* interstitial Ti in amorphous WN, largest interstitial voids as initial sites, relaxed, arithmetic mean over sites: PBEsol on r2SCAN geometries (remark: not checked against measurements; a learned potential made the glass) solution energy (against bulk Ti) -2.62 eV
* CuAl₂ intermetallic (space group I4/mcm, no. 140), C in an interstitial position, minimum-energy position, CN = 4 (C–Al), via dissociation of CH₄ into dissolved C and free H₂: r²SCAN (remark: not checked against measurements) solution energy (without zero-point energy) 2.47 eV, solution energy (with zero-point energy) 1.90 eV
* interstitial In in amorphous SiO₂, total charge +2, E_F halfway between the band edges, sample mean over cells with the metal at each cell's lowest-energy site: r²SCAN (remark: not checked against measurements; a learned potential made the glass) solution energy (against bulk In) 3.62 eV, solution energy (against a free In atom) 1.23 eV
* OSG (SiCOH) with a Si-CH₂-Si to Si-O-Si ratio of 1:3 (Si₃₂C₁₆O₄₈H₃₂ cell), one HCl molecule, guest in the most stable position of one cell, its centre 2.56 Å from the nearest atom of the empty glass, nearest guest–host pair H–O at 1.74 Å: r2SCAN+rVV10 (remark: not checked against measurements; the glass is a bond-switching model) solution energy (from the free gas, negative if bound) -0.48 eV, zero-point correction to the solution energy 0.05 eV
* one excess Y atom in hydrogenated a-SiN at 20 at.% H, for q = 0, averaged over cells with only the lowest-energy site of each counted: HSE06 on r2SCAN geometries (remark: not checked against measurements; the glass is a bond-switching model; the guest binds to a flaw of the glass in some cells) solution energy (against a free Y atom) -4.68 eV
* MoC (molybdenum carbide) (space group P-6m2, no. 187), bound H–vacancy pair, with the vacancy on the Mo site,, H coordinated by 1 C, vacancy formation energy included, H referenced to H₂ gas and removed Mo to elemental Mo: PBEsol on rescaled r2SCAN geometries (remark: not checked against measurements) solution energy (without zero-point energy) 5.74 eV, solution energy (with zero-point energy from r2SCAN) 5.86 eV
* amorphous SiOCN with 11% H (modelled as Si40O40N18C10H14), one CO2 molecule, at one cell's lowest site, centred 3.1 Å from the nearest atom of the undisturbed glass, closest contact O to H 2.70 Å: PBE0-D3(BJ) on r2SCAN+rVV10 geometries (remark: not checked against measurements; the glass is a bond-switching model; for the intact gas, which may also react with the glass) solution energy (from the free gas, negative if bound) -0.57 eV
* Al₃Sc intermetallic (space group Pm-3m, no. 221), bound He–vacancy pair, with the vacancy on the Al site,, He next to 8 Al and 4 Sc, including the vacancy's formation, He taken from He gas, removed Al referred to the pure element: r²SCAN (remark: not checked against measurements) solution energy (without zero-point energy) 2.87 eV, solution energy (with zero-point energy) 2.93 eV
* interstitial Ir in amorphous Al₂O₃, total charge -1, E_F halfway between the band edges, sample mean over cells with the metal at each cell's lowest-energy site: HSE06 on r2SCAN geometries (remark: not checked against measurements; a learned potential made the glass) solution energy (against a free Ir atom) -1.53 eV
* TiAl3 (space group I4/mmm), Hf on Al's site, the lowest of the inequivalent sites: PBEsol on r2SCAN geometries (remark: not checked against measurements) solution energy (against bulk Hf and bulk Al) 0.51 eV
* interstitial In in amorphous Al₃O₃N, for q = 0, averaged over cells with only the lowest-energy site of each counted: HSE06 on r2SCAN geometries (remark: not checked against measurements; a learned potential made the glass; charge or spin leaves the guest in some cells; an electronic state is unsure) solution energy (against a free In atom) 1.47 eV
* Mo₂N (molybdenum nitride) (space group I4₁/amd, no. 141), Mo-site Ti, element-rich limits at μ_i = μ_i(pure element) or where a vacancy formation energy reaches zero, other compounds neglected: PBEsol on r2SCAN geometries (remark: not checked against measurements; the host's order may not be its lowest; the perfect host can distort, which makes this less sure; may not be converged with the cell's size) solution energy (Mo-rich, Ti from bulk Ti) -2.55 eV, solution energy (N-rich, Ti from bulk Ti) -2.85 eV
* WC (space group P-6m2), Ni on C's site: PBEsol on r2SCAN geometries (remark: not checked against measurements) solution energy (against bulk Ni and diamond) 5.50 eV
* RhSi (rhodium silicide) (space group Pnma, no. 62), bound N–vacancy pair, with the vacancy on the Rh site,, N neighbouring 3 Si and 1 Rh, vacancy creation included, N from NH₃ precursor giving off H₂, Rh removed to its elemental phase: r2SCAN+rVV10 on rescaled r2SCAN geometries (remark: not checked against measurements) solution energy (without zero-point energy) 3.77 eV, solution energy (with zero-point energy from r2SCAN) 3.36 eV
* RuO2 (space group P42/mnm), H trapped at a vacancy of O, H next to 3 Ru and 1 O, including the vacancy's formation, H taken from H2 gas, removed O referred to the pure element: RPBE on rescaled r2SCAN geometries (remark: not checked against measurements; run without spin, though r2SCAN would give the crystal moments) solution energy (without zero-point energy) 2.22 eV, solution energy (with zero-point energy from r2SCAN) 2.27 eV
* densified amorphous SiO₂ network, one Ar atom, guest in the most stable position of one cell, its centre 2.99 Å from the nearest atom of the empty glass, nearest guest–host pair Ar–O at 3.03 Å: rev-vdW-DF2 on r2SCAN+rVV10 geometries (remark: not checked against measurements; the glass is a bond-switching model) solution energy (from the free gas, negative if bound) -0.05 eV